First-principles data

a-Co$_{0.65}$Fe$_{0.15}$B$_{0.13}$Ta$_{0.07}$ | DFT-r2SCAN (remark: a learned potential made the glass) | specific heat capacity in the harmonic approximation at 100 K: 0.203 J/(g K) | specific heat capacity in the harmonic approximation at 150 K: 0.279 J/(g K) | specific heat capacity in the harmonic approximation at 200 K: 0.322 J/(g K) | specific heat capacity in the harmonic approximation at 250 K: 0.347 J/(g K) | specific heat capacity in the harmonic approximation at 300 K: 0.364 J/(g K) | specific heat capacity in the harmonic approximation at 400 K: 0.382 J/(g K)
non-crystalline Si$_{0.84}$Al$_{0.16}$O$_{1.92}$ | r²SCAN+rVV10 (remark: a learned potential made the glass) | specific heat capacity in the harmonic approximation at 500 K: 0.976 J/(g K) | specific heat capacity in the harmonic approximation at 600 K: 1.04 J/(g K)
non-crystalline Zn$_{0.46}$In$_{0.26}$Hf$_{0.15}$Ga$_{0.13}$O$_{1.34}$ | r²SCAN+rVV10 (remark: a learned potential made the glass) | specific heat capacity in the harmonic approximation at 500 K: 0.453 J/(g K) | specific heat capacity in the harmonic approximation at 600 K: 0.466 J/(g K)
amorphous Nb58Si35Ti7 oxide | r²SCAN+rVV10 (remark: a learned potential made the glass) | specific heat capacity in the harmonic approximation at 500 K: 0.669 J/(g K) | specific heat capacity in the harmonic approximation at 600 K: 0.700 J/(g K)
non-crystalline Se$_{0.63}$Ge$_{0.31}$Te$_{0.06}$ | r²SCAN+rVV10 (remark: a learned potential made the glass) | specific heat capacity in the harmonic approximation at 500 K: 0.305 J/(g K) | specific heat capacity in the harmonic approximation at 600 K: 0.307 J/(g K)
non-crystalline Hf$_{0.68}$Ta$_{0.32}$O$_{2.16}$ | r²SCAN+rVV10 (remark: a learned potential made the glass) | specific heat capacity in the harmonic approximation at 100 K: 0.116 J/(g K) | specific heat capacity in the harmonic approximation at 150 K: 0.172 J/(g K) | specific heat capacity in the harmonic approximation at 200 K: 0.217 J/(g K) | specific heat capacity in the harmonic approximation at 250 K: 0.250 J/(g K) | specific heat capacity in the harmonic approximation at 300 K: 0.275 J/(g K) | specific heat capacity in the harmonic approximation at 400 K: 0.308 J/(g K)
amorphous Hf-Si-Al-O-N (cation ratio Hf:Si:Al = 66:21:13, N/(N+O) = 0.1) | r²SCAN+rVV10 (remark: a learned potential made the glass) | specific heat capacity in the harmonic approximation at 100 K: 0.127 J/(g K) | specific heat capacity in the harmonic approximation at 150 K: 0.193 J/(g K) | specific heat capacity in the harmonic approximation at 200 K: 0.246 J/(g K) | specific heat capacity in the harmonic approximation at 250 K: 0.288 J/(g K) | specific heat capacity in the harmonic approximation at 300 K: 0.320 J/(g K) | specific heat capacity in the harmonic approximation at 400 K: 0.364 J/(g K)
amorphous Si26Ge24Te26Se24 | r²SCAN+rVV10 (remark: a learned potential made the glass) | specific heat capacity in the harmonic approximation at 500 K: 0.314 J/(g K) | specific heat capacity in the harmonic approximation at 600 K: 0.317 J/(g K)
non-crystalline Te$_{0.4}$Ge$_{0.32}$Se$_{0.28}$ | r²SCAN+rVV10 (remark: a learned potential made the glass) | specific heat capacity in the harmonic approximation at 500 K: 0.255 J/(g K) | specific heat capacity in the harmonic approximation at 600 K: 0.256 J/(g K)
non-crystalline Si-C-N (40 at.% C and 11 at.% N, balance Si, density 2.800 g/cm³) | r²SCAN+rVV10 (remark: a learned potential made the glass) | specific heat capacity in the harmonic approximation at 500 K: 0.998 J/(g K) | specific heat capacity in the harmonic approximation at 600 K: 1.06 J/(g K)
non-crystalline Se$_{0.52}$Ge$_{0.26}$S$_{0.22}$ | r²SCAN+rVV10 (remark: a learned potential made the glass) | specific heat capacity in the harmonic approximation at 100 K: 0.230 J/(g K) | specific heat capacity in the harmonic approximation at 150 K: 0.285 J/(g K) | specific heat capacity in the harmonic approximation at 200 K: 0.315 J/(g K) | specific heat capacity in the harmonic approximation at 250 K: 0.333 J/(g K) | specific heat capacity in the harmonic approximation at 300 K: 0.344 J/(g K) | specific heat capacity in the harmonic approximation at 400 K: 0.355 J/(g K)
non-crystalline silicon yttrium calcium oxynitride (Si$_{0.74}$Y$_{0.15}$Ca$_{0.11}$O$_{0.761}$N$_{0.703}$) | r²SCAN+rVV10 (remark: a learned potential made the glass) | specific heat capacity in the harmonic approximation at 500 K: 0.818 J/(g K) | specific heat capacity in the harmonic approximation at 600 K: 0.867 J/(g K)